La2HfTiO7 [Imma] | HSE06 (remark: doubtful: it includes the strain energy of another functional's geometry) | enthalpy of mixing ΔH_mix from the Fd-3m end members La2Hf2O7 and La2Ti2O7: 2.627 meV atom⁻¹